First-principles data

Crystal  Space group  Functional  Result
Tl2CO3  C2/m  r2SCAN+rVV10  mean Bader basin volume (Tl) 28.2 Å³; mean Bader basin volume (C) 3.4 Å³; mean Bader basin volume (O) 14.2 Å³
LaPd5Ag2 intermetallic  I4/mmm  r²SCAN  mean Bader basin volume (La) 17.8 Å³; mean Bader basin volume (Pd) 17.7 Å³; mean Bader basin volume (Ag) 16.1 Å³
La2Zn4GaAl3  P-4m2  r²SCAN  mean Bader basin volume (La) 23.2 Å³; mean Bader basin volume (Zn) 21.8 Å³; mean Bader basin volume (Ga) 20.4 Å³; mean Bader basin volume (Al) 14.8 Å³
ordered ZnIn0.5Ga0.5  Cmcm  r²SCAN  mean Bader basin volume (Zn) 16.7 Å³; mean Bader basin volume (In) 22.1 Å³; mean Bader basin volume (Ga) 18.6 Å³
Cu13As2 (copper arsenide)  P-1  r²SCAN  mean Bader basin volume (Cu) 11.6 Å³; mean Bader basin volume (As) 16.6 Å³
Hf2RhIrGe2 (hafnium rhodium iridium germanide)  Pmc21  r²SCAN  mean Bader basin volume (Hf) 13.5 Å³; mean Bader basin volume (Rh) 18.4 Å³; mean Bader basin volume (Ir) 21.0 Å³; mean Bader basin volume (Ge) 15.9 Å³
Tl2InUS4  P2/m  r2SCAN+rVV10  mean Bader basin volume (Tl) 29.8 Å³; mean Bader basin volume (In) 16.6 Å³; mean Bader basin volume (U) 20.7 Å³; mean Bader basin volume (S) 27.3 Å³
Tl4OBrF  P21/m  r2SCAN+rVV10  mean Bader basin volume (Tl) 30.7 Å³; mean Bader basin volume (O) 15.1 Å³; mean Bader basin volume (Br) 34.7 Å³; mean Bader basin volume (F) 15.5 Å³
Zr6CN5  C2/m  r²SCAN  mean Bader basin volume (Zr) 11.5 Å³; mean Bader basin volume (C) 13.8 Å³; mean Bader basin volume (N) 12.8 Å³
Ca8IrPd2 intermetallic  C2/m  r²SCAN  mean Bader basin volume (Ca) 18.2 Å³; mean Bader basin volume (Ir) 60.6 Å³; mean Bader basin volume (Pd) 52.8 Å³
InCrS3 (indium chromium sulfide)  Cmc21  r2SCAN+rVV10  mean Bader basin volume (In) 17.5 Å³; mean Bader basin volume (Cr) 10.2 Å³; mean Bader basin volume (S) 25.0 Å³
BC9N2Br2Cl5F2  P-1  r2SCAN+rVV10  mean Bader basin volume (B) 1.2 Å³; mean Bader basin volume (C) 8.7 Å³; mean Bader basin volume (N) 11.6 Å³; mean Bader basin volume (Br) 32.6 Å³; mean Bader basin volume (Cl) 27.8 Å³; mean Bader basin volume (F) 16.3 Å³